orthorhombic Ag₃PS₄ in Pmn2₁ by r2SCAN+D3(BJ) => formation energy -0.32 eV atom⁻¹
cubic Ti₃TaC (titanium tantalum carbide) in Pm-3m by N12 => formation energy -0.23 eV atom⁻¹
rhombohedral Ba₂InRh₃O₈ (barium indium rhodium oxide) in R3m by DFT-LDA (remark: doubtful: it includes the strain energy of another functional's geometry) => formation energy -1.70 eV atom⁻¹
LiNbO3-type ZnGeO₃ in R3c by BEEF-vdW => formation energy -1.50 eV atom⁻¹